DFT results

Li8Sb (space group P-3m1), (20-21) surface by r2SCAN meta-GGA -> surface energy σ 0.56 J m-2
AgCdLiS2Se2Sn (space group C2, #5), temperature: 300 by r2SCAN meta-GGA -> c-axis phonon thermal conductivity κ_ph at T = 300 K (Boltzmann transport equation, r²SCAN meta-GGA) 1.87 W/(m K)
ordered Mg0.5Zn1.5NI (space group Pbca, #61), (010) face by r2SCAN+rVV10 -> IP 5.82 eV
IrMo6Re (space group Pm-3, #200) by HSE06 hybrid DFT -> computed energy gap 0.00 eV
NaInS2 (space group R-3m) by r2SCAN meta-GGA -> magnetization M 0.00 μ_B/atom
AsCuGa2Se2 (space group I-4m2, #119) by HSE06 with spin-orbit coupling -> offset of the lowest direct bandgap above the fundamental bandgap (HSE06 hybrid functional with spin–orbit interaction) 0.00 eV, HSE06 energy gap without minus with spin-orbit interaction 0.08 eV
LiMoN2 (space group P6_3/mmc, #194) by r2SCAN meta-GGA (remark: the magnetic order is undecided) -> magnetization M 0.07 μ_B/atom
IrTe3 (space group P2_1/c, #14) by r2SCAN+rVV10 -> shear modulus G 48 GPa, elastic modulus 118 GPa
Sc2Ti (space group P6/mmm, #191) by optB86b-vdW -> mean atomic volume 20.7 A^3/atom
Ge2TeSe (space group R-3m) by HSE06 hybrid DFT -> formation energy -0.08 eV per atom
ordered Ga0.5Al0.5N (space group Pmc2_1, #26), temperature: 300, bands: hse06, carriers: holes, doping: 19 by strained cells' stresses (r2SCAN) -> longitudinal modulus used as AMSET input 367 GPa
AlNb4PtTa2 (space group Pmmm, #47), (120) face by r2SCAN meta-GGA -> work function φ 4.16 eV
O12Ta6Y (space group Imm2, #44) by r2SCAN meta-GGA -> computed energy gap 0.00 eV
chalcopyrite Ga0.5Al0.5As (space group I-42d, #122), start: r²SCAN by G₀W₀@r2SCAN -> smallest vertical quasi-particle gap at the G₀W₀ level with an r²SCAN reference 2.29 eV, ΔE_g (direct minus fundamental, G0W0 from r²SCAN) 0.00 eV
Mo3O7F2 (space group C2) by r2SCAN meta-GGA -> difference in reflectivity between polarization directions at a wavelength of 555 nm 0 points
H2O2ScY (space group P-4m2, #115) by r2SCAN meta-GGA -> theoretical density 4.23 g/cm³, E_compound − E_competing phases 52 meV/atom, cohesive energy of the solid 5.50 eV per atom
CrRe4N3 (space group P-6m2) by revTPSS -> formation energy -0.12 eV per atom
Cu6In3Lu2O12Sc (space group R-3, #148) by r2SCAN+U -> mean atomic volume 13.8 A^3/atom
TiFe8Ru2Si9 (space group R-3m), spin-orbit: if heavy by anisotropic Eliashberg theory in r2SCAN -> anisotropic Migdal–Eliashberg critical temperature T_c (r²SCAN, SOC-corrected where applicable) 0.0 K
double perovskite Sr2AlTaO6 (space group Fm-3m) by MPB, on r2SCAN with the gap of HSE06 -> minimum wavelength for anomalous GVD in a waveguide 589 nm
Ca2IrSr3Zr (space group P4/nmm, #129) by DFT (PBEsol) -> magnetization M 0.00 μ_B/atom
Bi2Th (space group P4/nmm, #129) by r2SCAN+rVV10 -> plasma energy along the a direction 4.92 eV, plasma frequency for light polarized along b 4.92 eV, c-axis plasma energy ħω_p 3.00 eV, highest Drude plasma frequency along any direction 4.92 eV
ordered CdSe0.25S0.75 (space group Pm-3m, #221) by Boltzmann equation in r2SCAN -> mean fractional phonon linewidth at T = 300 K from r²SCAN Boltzmann transport calculations 14.85 %
B4C3W5 (space group P-6m2, #187) by DFT-LDA -> reflectance at a wavelength of 58.4 nm from time-dependent density functional theory 40.7 %, reflectance at a wavelength of 30.4 nm from time-dependent density functional theory 0.58 %, absorption length at 58.4 nm (TDDFT) 5.5 nm, absorption length at 30.4 nm (TDDFT) 19.0 nm
Ba2F24Ga4Mg7Rb2 (space group Fd-3m, #227) by PBEsol, Reuss's bound at 300 K -> Reuss lower bound on the bulk modulus at T = 300 K from GGA-PBEsol 55.9 GPa
Lu3O7Ta (space group C222_1, #20) by Boltzmann equation in r2SCAN -> wave-like tunneling fraction of the lattice thermal conductivity at 300 K from the Boltzmann transport equation with r2SCAN 29.54 %, ratio of largest to smallest principal lattice thermal conductivity at 300 K from the phonon Boltzmann equation at the r²SCAN level 1.46, κ_lat along the lowest-conductivity axis (T = 300 K, BTE, r²SCAN) 1.81 W/(m K), mean fractional phonon linewidth at T = 300 K from r²SCAN Boltzmann transport calculations 4.33 %, orientation-averaged phonon thermal conductivity at 300 K from r²SCAN Boltzmann transport calculations 2.15 W/(m K)
Cu2LuO4 (space group I4_1/a, #88) by r2SCAN+U -> site magnetic moment (max.) 0.64 μ_B
BaCa2 (space group P-3m1, #164) by r2SCAN, from the Fermi surface -> average plasma frequency 2.38 eV
Br4Cl2GeHf (space group P1, #1) by Meep, on r2SCAN with the gap of HSE06 -> extinction ratio of the wire grid at 193 nm 39.5 dB, WGP transmission T (λ = 193 nm) 29 %
Al2GeNi4Zn (space group I4/mmm, #139), spin-orbit: if heavy by r2SCAN meta-GGA -> phonon-limited resistivity at 300 K along the most conductive direction (r2SCAN, with any spin-orbit correction) 9.89 uOhm cm, ratio of worst-direction to best-direction resistivity in r2SCAN, after any SOC correction 1.00, phonon-limited resistivity at 77 K from the Ziman formula (r2SCAN, including any spin-orbit correction) 1.64 uOhm cm, (1/ρ)(dρ/dT) of the phonon-limited resistivity at 300 K in r2SCAN with any SOC correction 0.360 % per K, r2SCAN Drude scattering time τ of electrons at 300 K, including any SOC correction 11.5 fs, r2SCAN plasma energy including any spin-orbit correction 6.54 eV
O8Sb2Te (space group P2_1/c, #14) by HSE06 hybrid DFT -> computed energy gap 2.44 eV
BaAu2SiTe4 (space group I222), (031) surface by r2SCAN+rVV10 -> surface energy σ 0.44 J m-2